Ag1 Ba1 Sr4 [P2₁/m, monoclinic] was studied in DFT-r2SCAN, where its minimum Sr–Ag interatomic distance equals 3.25 angstrom and its minimum Ba–Sr interatomic distance equals 4.22 angstrom.

Ir1 Ni3 Y3 [Cmcm, orthorhombic] was studied in DFT-r2SCAN, where its shortest Ni–Ni bond length equals 2.40 angstrom, its minimum Ni–Ir interatomic distance equals 2.48 angstrom and its minimum Y–Ni interatomic distance equals 2.79 angstrom.

Within DFT-r2SCAN, KCu₂(SO₄)₂(OH)·H₂O [Cm, monoclinic] is found to have a minimum H–O interatomic distance of 0.98 angstrom, a minimum S–O interatomic distance of 1.45 angstrom, a minimum Cu–O interatomic distance of 1.94 angstrom and a minimum K–O interatomic distance of 2.73 angstrom.

Cs2SnSb [Pmc21] was studied in r2SCAN+rVV10, where its minimum Sn–Sb interatomic distance equals 2.95 angstrom and its minimum Cs–Sb interatomic distance equals 3.77 angstrom.

CaAgP [P4/nmm] was studied in DFT-r2SCAN, where its minimum Ag–P interatomic distance equals 2.75 angstrom and its minimum Ca–P interatomic distance equals 2.94 angstrom.

Within DFT-r2SCAN, Ru4Ir5Zn [P4/mmm] is found to have a minimum Ru–Ir interatomic distance of 2.63 angstrom and a shortest Zn–Zn bond length of 2.70 angstrom.

CaLa3Ni [C2/m] was studied in DFT-r2SCAN, where its shortest Ni–Ni bond length equals 2.55 angstrom, its minimum La–Ni interatomic distance equals 2.86 angstrom and its minimum Ca–La interatomic distance equals 3.71 angstrom.

Within r2SCAN+rVV10, Ba4 S6 U1 [R3̄c, rhombohedral] is found to have a minimum U–S interatomic distance of 2.71 angstrom and a minimum Ba–S interatomic distance of 3.12 angstrom.

Within DFT-r2SCAN, F1 Mg1 Nb1 O3 [C2/m, monoclinic] is found to have a minimum Nb–O interatomic distance of 1.76 angstrom and a minimum Mg–F interatomic distance of 1.98 angstrom.

TaCrGaC [P63mc] was studied in DFT-r2SCAN, where its minimum Cr–C interatomic distance equals 2.00 angstrom, its minimum Ta–C interatomic distance equals 2.19 angstrom and its minimum Cr–Ga interatomic distance equals 2.72 angstrom.

Within DFT-r2SCAN, Li2Cu2F5 [P21/m] is found to have a minimum Cu–F interatomic distance of 1.81 angstrom and a minimum Li–F interatomic distance of 1.92 angstrom.

Within DFT-r2SCAN, Au1 Ca1 Sn1 [Imm2, orthorhombic] is found to have a minimum Au–Sn interatomic distance of 2.76 angstrom, a minimum Ca–Au interatomic distance of 3.21 angstrom and a minimum Ca–Sn interatomic distance of 3.25 angstrom.

Within DFT-r2SCAN, Au6 Mg3 Mn1 [P2₁/m, monoclinic] is found to have a minimum Mn–Au interatomic distance of 2.72 angstrom, a minimum Mg–Au interatomic distance of 2.74 angstrom and a shortest Au–Au bond length of 2.85 angstrom.

Au3 Y2 Zn1 [Fmmm, orthorhombic] was studied in DFT-r2SCAN, where its minimum Au–Zn interatomic distance equals 2.55 angstrom and its minimum Y–Au interatomic distance equals 3.13 angstrom.

Ce3 Li4 Sn4 [Immm, orthorhombic] was studied in DFT-r2SCAN, where its shortest Li–Li bond length equals 2.76 angstrom, its minimum Li–Sn interatomic distance equals 2.81 angstrom, its minimum Ce–Sn interatomic distance equals 3.24 angstrom and its minimum Li–Ce interatomic distance equals 3.33 angstrom.

Cr2 N1 [P2/c, monoclinic] was studied in DFT-r2SCAN, where its minimum Cr–N interatomic distance equals 1.99 angstrom.